HSE06 hybrid DFT gives SrCaTe4 (space group P4/nbm) a formation enthalpy of -1.24 eV atom⁻¹. DFT-LDA gives NbVRu3Ge2 (space group R3m) (remark: doubtful: it includes the strain energy of another functional's geometry) a formation enthalpy of -0.38 eV atom⁻¹. Measurements on CuS (P63/mmc) find a formation enthalpy of -53.1 kJ/mol (298 K). r2SCAN meta-GGA gives CuS (space group P6_3mc) a formation enthalpy of -0.28 eV atom⁻¹. HSE06 hybrid DFT gives Sn2HgZnS4 (space group R3m) a formation enthalpy of -0.32 eV atom⁻¹. HSE06 hybrid DFT predicts that MgCd5S6 (space group C222) (remark: doubtful: it includes the strain energy of another functional's geometry) has a formation enthalpy of -0.87 eV atom⁻¹. mBEEF gives GaB4P4Sb (space group Imm2) (remark: doubtful: it includes the strain energy of another functional's geometry) a formation enthalpy of -0.14 eV atom⁻¹. PET-OMat-S (machine-learned potential) gives Pb3SnSe2Te2 (space group P4/mmm) a formation enthalpy of -0.43 eV atom⁻¹. DFT-LDA predicts that NbMo3Se6Te2 (space group P3m1) (remark: doubtful: it includes the strain energy of another functional's geometry) has a formation enthalpy of -0.63 eV atom⁻¹. DFT (PBEsol) predicts that Na5InF8 (space group R-3m) (C2/m starting geometry) has a formation enthalpy of -2.66 eV atom⁻¹. MACE-MPA-0+D3(BJ) (machine-learned potential) gives BaPbHgO2Cl2 (space group Cm) a formation enthalpy of -1.75 eV atom⁻¹. r2SCAN meta-GGA gives Mn2FePt9 (space group P-3m1) a formation enthalpy of -0.45 eV atom⁻¹. optB88-vdW predicts that Hf4Si2CN (space group P-3m1) has a formation enthalpy of -1.02 eV atom⁻¹. PET-OMat-S+D3(BJ) (machine-learned potential) gives Ga4AlBN6 (space group R3) a formation enthalpy of -0.76 eV atom⁻¹. r2SCAN meta-GGA gives FeAu9Zn2 (space group P4/mmm) (remark: doubtful: it includes the strain energy of another functional's geometry) a formation enthalpy of -0.04 eV atom⁻¹. vdW-DF-C09 gives Y4PAsSb2 (space group P2/m) (remark: doubtful: it includes the strain energy of another functional's geometry) a formation enthalpy of -1.45 eV atom⁻¹. SevenNet-l3i5 (machine-learned potential) gives Ce2NOCl (space group P3m1) a formation enthalpy of -2.40 eV atom⁻¹.